Formula & Symmetry & Functional & Remark & Energy of mixing from TiIrGe and TiIrSi in the P-6m2 structure [meV/atom] \\
\hline
Ti2Ir2SiGe & P-6m2 & LDA & doubtful: the cell and its end members may not have kept one structure & 5.823 \\